Calculated properties

crystal & system & method & remark & result \\
\hline
gas-phase oxidative addition Ru(cymene) + H2 → RuH2(cymene) & cymene: p-cymene & r2SCAN-D4//ωB97X-D3(BJ) (ωB97X-V for some structures) & the same calculation in ωB97M-V missed its lab check on transition metals' reaction enthalpies & enthalpy of reaction at 298 K -158.9 kJ/mol \\
La_W defect in a free-standing 2H-WSe2 monolayer & - & HSE06 & such values missed their lab check & charge-state transition level (+/0) referenced to the VBM -0.13 eV; charge-state transition level (+/0) under the CBM 2.20 eV; charge-state transition energy E(+1/0) on the absolute vacuum scale -5.60 eV; charge-state transition level (0/−) referenced to the VBM 0.95 eV; charge-state transition level (0/−) under the CBM 1.13 eV; charge-state transition energy E(0/-1) on the absolute vacuum scale -4.52 eV \\
amorphous In-Ga-Zn-O (In:Ga:Zn = 3:1:2) & O atom (neighbours Zn at 1.90 Å (which has 4 O), Zn at 2.03 Å (5 O), In at 2.19 Å (5 O), In at 2.29 Å (5 O)), defect-free, quenched sample 1, 1 eV broadening, energy scale calibrated to ZnO's measured peak & r2SCAN with half a core hole & such values missed their lab check; a learned potential made the glass & leading-edge position of the O K-edge XAS at σ_abs = 0.25 Mb 531.37 eV; centroid energy of the O K-edge absorption spectrum between 528 and 548 eV 538.59 eV; O K-edge XAS peak position (1st of 3 peaks) 533.3 eV; O K-edge absorption peak energy (2nd of 3 peaks) 538.1 eV; O K-edge XANES peak position (peak 3 of 3) 546.4 eV \\
clean germanium (100) surface with p(2×2) dimer buckling & band of the Hf-Cl stretch of Cl bonded to Hf (2 modes per cell) at the reacting site after the step HfCl4 → HfCl3* + Cl*, 1.3 nm² cell & r2SCAN+rVV10 & the product may have lower forms & average length of the stretching bonds 2.296 Å; bond-parallel Cartesian force constant k_∥ between the two bonded atoms 15.7 eV/Å² \\
gaseous SBr & name: sulfur monobromide & ωB97M-V//ωB97X-D3(BJ) & - & S(3p) character of the attached electron's orbital at the anion's equilibrium geometry 86 %; Br(4p) character of the attached electron's orbital at the anion's equilibrium geometry 13 %; r.m.s. radius of the attached electron's orbital in the geometry-optimised anion 1.6 Å \\
indium zinc oxide (amorphous, 1 In per 3 Zn) & O atom (bonded to 2 In and 2 Zn; 3.97 Å from the defect) at interstitial H (charge -1; as H on metal; nearest metals Zn at 1.8 Å, Zn at 1.9 Å, In at 2.1 Å, Zn at 2.9 Å and Zn at 3.0 Å) & r2SCAN & such values missed their lab check; a learned potential made the glass; usually not the lowest form at this charge; the sign means little, as η is near 1 & ¹⁷O NMR quadrupolar coupling parameter C_Q 3.00 MHz; EFG tensor asymmetry 0.96 \\
CH2CNC(a) → CH2C(a) + CN(a) on the nickel (111) surface & - & rev-vdW-DF2 & - & r(N···C) of the scissile bond in the transition structure 1.84 Å; abs(ν_imag) at the TS, rigid slab 412 1/cm; net atomic Bader charges summed over the adsorbate in the transition state -0.85 e; ZPE correction to the forward barrier -0.05 eV \\
the gas-phase reaction MnCp(CO)2(PEt3) → MnCp(CO)2 + PEt3 & - & CCSD(T)//PBE0-D3(BJ) & a ground state's spin is unsure & BDE_298 249.4 kJ/mol \\
a-Al2O3/a-InGaZn4O7 interface with a nearby oxygen vacancy & 6.7 Å into the amorphous InGaZn4O7 from interface 2, at a site bonded to 1 Ga + 1 In + 1 Zn & HISS & one site in one model; not converged with the cell's size; a lower structure may be missing; the same calculation in HSE06 missed its lab check & U_eff (q = +1) -0.53 eV \\
the gas-phase reaction RhCp(CO)(NMe3) → RhCp(CO) + NMe3 & - & a collision-limit estimate on PBE0-D3(BJ) & not checked against measurements; a ground state's spin is unsure & common logarithm of an upper bound on the high-pressure-limit rate constant in s⁻¹ at 200 °C 4.2; common logarithm of an upper bound on the high-pressure-limit rate constant in s⁻¹ at 300 °C 6.8; common logarithm of an upper bound on the high-pressure-limit rate constant in s⁻¹ at 400 °C 8.6 \\
SiH4 adsorbed on amorphous Ta2O5 with 4.7 OH per nm² & coverage 0.79 per nm², intact & ωB97M-V//r2SCAN+rVV10 & not checked against measurements; one small patch, and a learned potential made the glass; the surface is metastable, as it has a lower form & adsorption energy (negative if bound) -0.44 eV \\
adsorption system SiH2OC(CH3)(CHC(CH3)(O)) on iridium (211) & - & rev-vdW-DF2 & a pose with a barely broken bond is lower; some starts fell apart, so it may be short-lived & length of the longest Si-H bond within the adsorbed species 1.51 Å \\
gaseous SiFClBrI⁻ & doublet, anion of: bromochlorofluoroiodosilane & ωB97X-D3(BJ) & - & interatomic distance d(Si-F) 1.620 Å; interatomic distance d(Si-Cl) 2.109 Å; interatomic distance d(Si-Br) 2.392 Å; interatomic distance d(Si-I) 2.693 Å; angle Br-Si-Cl 101 degrees; angle Br-Si-F 97 degrees \\
amorphous In-Ga-Zn oxide (In:Ga:Zn = 4:2:3) & Ga atom (bonded to 4 O; 3.22 Å from the defect) at interstitial H (charge -1; as a hydroxyl; nearest metals Zn at 2.3 Å, Ga at 2.5 Å, Zn at 2.6 Å, In at 2.8 Å and Zn at 2.9 Å) & r2SCAN & such values missed their lab check; a learned potential made the glass; it may ionize in a larger cell; metals trap two of the electrons, and in HSE06 such forms are almost never as stable as charge +1; includes a lasting rearrangement of the glass & ⁷¹Ga quadrupolar coupling constant C_Q 10.0 MHz; EFG tensor asymmetry 0.87 \\
4H-SiC:N (P63mc, 1.56% of Si sites, [N] = 7.6×10²⁰ cm⁻³) & periodic array of neutral dopants, site beside 4 C (quasi-cubic), at the undoped r2SCAN lattice, site symmetry m, no spin-orbit coupling & TASK on r2SCAN geometries & not checked against measurements; another form is close in energy, and other methods may prefer it & calculated majority-spin in-gap impurity band centroid above the valence band edge 0.94 eV; calculated onset of the in-gap majority-spin impurity band (VBM set to zero) 0.80 eV; calculated majority-spin in-gap impurity band maximum above the valence band edge 1.00 eV; majority-spin in-gap impurity band (IB) filling factor 100 %; fraction of the majority-spin in-gap impurity band localized on N 34 %; weight of the majority-spin in-gap impurity band on the neighbors of N 33 % \\
wurtzite GaN with B on 8.33% of the cation sites & (0001) film at -2% biaxial strain, one quasi-random Ga44B4N48 cell, single domain & LDA & not checked against measurements & 33 component of the piezoelectric stress tensor e 0.42 C m⁻²; 31 component of the piezoelectric stress tensor e -0.64 C m⁻²; 15 component of the piezoelectric stress tensor e -0.41 C m⁻²; e31,eff of a substrate-clamped thin film -0.74 C m⁻² \\